First-principles data

When NbRuSi (space group P-6m2) is calculated with GW (G0W0@PBEsol), the computed band gap is 0.00 eV. Measurements on NbRuSi (TiFeSi type, oI36, Ima2) find a band gap of 0 eV (a metal, no gap).

We ran DFT-r2SCAN on B4CO4 (space group I-4, #82) (10 GPa) (remark: without LO-TO splitting) and found that its highest zone-center phonon is 1215 cm-1.

When IrCu (space group R-3m, #166) is calculated with DFT-PBEsol, the lowest optical phonon at the zone centre (negative if imaginary) is 133.7 cm⁻¹.

When SrYNO (space group P4/mmm, #123) is calculated with DFT-HSE06, the computed smallest direct gap is 1.637 eV.

We ran mBEEF on Mg2Cd3HgTe6 (space group P3m1) and found that its hole mass (harmonic mean over directions) is 0.204 m_e.

We ran DFT-r2SCAN on Al2PSb (space group P3m1, #156) (-1.5% axial strain in the [11-20] direction) and found that its energy relative to the unstrained cell is 1.899 meV/atom and its uniaxial stress, positive in tension is -1.641 GPa.

When Na2HgSe2 (space group I4/mmm, #139) ((001) biaxial strain, ε = -1.6%) is calculated with DFT-r2SCAN, the energy relative to the unstrained cell is 2.575 meV/atom and the mean in-plane stress, positive in tension is -0.913 GPa.

We ran PET-OMAD-S (machine-learned potential) on Ca2IrH5 (space group I4mm) (on the lattice of Sr2IrH5) (remark: without LO-TO splitting) and found that its highest zone-center phonon is 1935 cm-1.

When NbV3C4 (space group Pmm2) is calculated with DFT-PBEsol, the formation energy is 0.12 eV/atom.

We ran DFT-r2SCAN on wurtzite CdSe and found that its lattice constant a is 4.347 Å, its lattice constant c is 7.090 Å, its density is 5.479 g/cm³, its mean distance to the nearest neighbour is 2.659 Å and its mean distance from Se to its 4 nearest neighbours is 2.661 Å. Experimentally, it has a = 4.3, c = 7.007 Å (wurtzite) and a density of 5.66 g/cm³ (cadmoselite, wurtzite type, X-ray density).

When VAlO3 (space group R-3, #148) is calculated with MS-B86bl, the magnetic moment is 0.40 μB/atom.

When NbVO5 (space group Pmn2_1, #31) is calculated with DFT-r2SCAN, the lattice constant a is 3.699 Å, the lattice constant b is 4.029 Å, the lattice constant c is 12.32 Å, the density is 4.050 g/cm³, the mean distance to the nearest neighbour is 1.760 Å and the shortest distance from V to its first shell of neighbours is 1.583 Å.

We ran DFT-HSE06 on Ba2HfS4 (space group I4/mmm) (-2.25% biaxial strain in the (001) plane, other dimensions held) and found that its computed smallest direct gap is 1.410 eV.

When La2YScO8 (space group Cm) is calculated with DFT (LDA) (remark: doubtful: it includes the strain energy of another functional's geometry), the formation energy is -3.27 eV/atom.

We ran PET-OMat-S (machine-learned potential) on Sc4PAsSb2 (space group P2/m, #10) and found that its shear modulus (Hill average) is 39.37 GPa, its Young's modulus (Hill average) is 100.8 GPa, its Poisson's ratio (Hill average) is 0.280, its longitudinal speed of sound in a polycrystal is 5.130 km/s, its transverse speed of sound in a polycrystal is 2.836 km/s and its elastic Debye temperature is 333.5 K.

When NbRh2Hg (space group I4/mmm) (+2% biaxial strain in the (001) plane) is calculated with DFT-HSE06, the volume is 16.0 Å³/atom.

When K2SCl4IBr (space group I4, #79) is calculated with DFT-HSE06, the computed band gap is 2.16 eV.

When HfMoGe4 (space group C2/m, #12) (same cell size and shape as NbMoGe4) is calculated with PET-OMat-S (machine-learned potential), the lowest optical phonon at the zone centre (negative if imaginary) is 125.7 cm⁻¹.

When TiMnRhGe (space group F-43m, #216) (+1.6% biaxial strain in (001), no Poisson relaxation) is calculated with HISS, the computed band gap is 1.12 eV.

We ran SCAN+rVV10 on TiMoPtCu (space group Pmmm, #47) and found that its computed band gap is 0.00 eV.

We ran DFT-HSE06 on Mg2Pb3S3Se2 (space group R-3m, #166) ((10-10) biaxial strain, ε = -1%) and found that its computed smallest direct gap is 1.322 eV, its energy relative to the unstrained cell is 1.568 meV/atom and its mean in-plane stress, positive in tension is -1.056 GPa.

We ran N12 on LaCuSb (space group P6_3/mmc, #194) and found that its density of states within about 0.2 eV of the Fermi level is 0.902 states/eV per atom.

We ran DFT-PBEsol on YHfP2 (space group R-3m, #166) and found that its resistivity at 300 K is 17.8 μΩ cm.

When Ag2ZrCl6 (space group R-3, #148) is calculated with DFT (LDA), the shear modulus (Hill average) is 8.42 GPa, the Young's modulus (Hill average) is 23.03 GPa, the elastic constant C11 is 40.02 GPa, the elastic constant C12 is 24.22 GPa and the elastic constant C13 is 21.41 GPa.

When CsSrTlCl6 (space group P312) is calculated with HSE12, the computed smallest direct gap is 4.225 eV.

We ran DD-RSH-CAM on MgZn3S3Se (space group R3m, #160) (same cell size and shape as CdZn3S3Se) and found that its computed smallest direct gap is 3.748 eV.

When CdZn2SeTe2 (space group I-4m2) is calculated with optB86b-vdW, the computed band gap is 0.66 eV.

When Hf3W2 (space group R-3m) (on the lattice of Ta3W2) is calculated with DFT-PBEsol (remark: without LO-TO splitting), the highest zone-center phonon is 188 cm-1.

When rutile RuO2 ((110) biaxial strain, ε = -1.5%) is calculated with GFN1-xTB (tight binding), the lowest optical phonon at the zone centre (negative if imaginary) is 158.1 cm⁻¹.

When NaRuF6 (space group R-3) is calculated with DFT-r2SCAN, the largest spin moment on one atom is 1.842 μB.

When Ti3Cu2Al (space group P4/mmm, #123) is calculated with PET-OMat-S (machine-learned potential), the shear modulus (Hill average) is 43.23 GPa, the Young's modulus (Hill average) is 115.5 GPa, the elastic constant C11 is 140.1 GPa, the elastic constant C12 is 102.1 GPa, the elastic constant C13 is 103.5 GPa and the elastic constant C33 is 155.3 GPa.

When SnSi5 (space group I-4m2, #119) (+3% axial strain in the [001] direction) is calculated with PET-OMAD-S (machine-learned potential), the volume is 22.3 Å³/atom.